{"formula": "K2O", "sg": "I41/amd, no. 141", "xc": "DD-RSH-CAM", "computed E_g^dir − E_g (DD-RSH-CAM) [eV]": 0.00}
{"formula": "SnGeSeS", "sg": "P21/m", "xc": "HSE06", "computed electronic band gap [eV]": 1.3}
{"formula": "Ga3VO6", "sg": "C2/c, no. 15", "xc": "r2SCAN+U", "maximum local moment m_max [Bohr magnetons]": 1.55, "saturation magnetisation μ_0M_s [T]": 0.00, "lowest energy among non-FM spin configurations, referenced to FM [meV per magnetic atom]": -2}
{"formula": "LaSbAs2", "sg": "Cm, no. 8", "xc": "HSE06", "computed electronic band gap [eV]": 0.0}
{"formula": "Ca2TiVN4", "sg": "R-3m, no. 166", "xc": "r2SCAN", "shear modulus G [GPa]": 137, "Young modulus [GPa]": 334}
{"formula": "Ag3RuCl6", "sg": "C2/m", "xc": "r2SCAN+rVV10", "magnetic moment [Bohr magnetons per atom]": 0.0}
{"formula": "Ni5B3", "sg": "P4/mmm, no. 123", "xc": "r2SCAN", "enthalpy of formation [eV per atom]": -0.1}
{"formula": "TcAu2Tl5", "sg": "P3, no. 143", "xc": "r2SCAN", "computed electronic band gap [eV]": 0.0}
{"formula": "InSb", "sg": "P-3m1, no. 164", "xc": "r2SCAN+rVV10", "magnetic moment [Bohr magnetons per atom]": 0.0}
{"formula": "NaCuMnSe2", "sg": "P3m1, no. 156", "xc": "HSE06", "computed electronic band gap [eV]": 1.8}
{"formula": "Co2Rh", "sg": "P63/mmc, no. 194", "case": "(11-22) face", "xc": "r2SCAN", "surface energy [J/m2]": 2.4}
{"formula": "Bi2PtO5", "sg": "P1, no. 1", "case": "spin polarisation off", "xc": "r2SCAN+rVV10", "average volume per atom [Å^3/atom]": 14}
{"formula": "Hf4FeC3", "sg": "P63/mmc, no. 194", "xc": "r2SCAN", "maximum local moment m_max [Bohr magnetons]": 2.42, "saturation magnetisation μ_0M_s [T]": 0.00, "absolute spin polarisation at the Fermi level [%]": 0.00, "lowest energy among non-FM spin configurations, referenced to FM [meV per magnetic atom]": -8}
{"formula": "Sc4O5", "sg": "I4/m", "case": "(100) surface", "xc": "r2SCAN", "surface energy [J/m2]": 1.4}
{"formula": "CoMnN2", "sg": "I-42d, no. 122", "xc": "r2SCAN", "magnetic moment [Bohr magnetons per atom]": 0.0}
{"formula": "Mn3Ni4Ge", "sg": "P4/mmm, no. 123", "xc": "r2SCAN", "average volume per atom [Å^3/atom]": 12}
{"formula": "Sr2MgP2", "sg": "Cmc21, no. 36", "xc": "r2SCAN+rVV10", "shear modulus G [GPa]": 31, "Young modulus [GPa]": 78}
{"formula": "W3Co2Al", "sg": "P2, no. 3", "xc": "r2SCAN", "enthalpy of formation [eV per atom]": -0.1}
{"formula": "Sr2La2O5", "sg": "Cmcm, no. 63", "xc": "r2SCAN", "average volume per atom [Å^3/atom]": 17}
{"formula": "AlF3", "sg": "P42/mnm, no. 136", "xc": "HSE06", "computed electronic band gap [eV]": 10.3, "expt.": "AlF3 (R-3c): band gap 11.0 eV (approximate value)"}
{"formula": "Ca3Ti2VN6", "sg": "P21/m", "xc": "r2SCAN", "average volume per atom [Å^3/atom]": 13}
{"formula": "Bi3InTe6", "sg": "R3m, no. 160", "xc": "r2SCAN+rVV10", "density [g/cc]": 7.35, "energy relative to competing phases [meV atom⁻¹]": 11, "cohesive energy of the solid [eV per atom]": 2.83}
{"formula": "ordered FeGa0.25Al0.75", "sg": "Im-3m, no. 229", "xc": "PBEsol", "computed electronic band gap [eV]": 0.0}
{"formula": "Ba4CoFeN4", "sg": "Cm", "xc": "r2SCAN", "enthalpy of formation [eV per atom]": -0.6}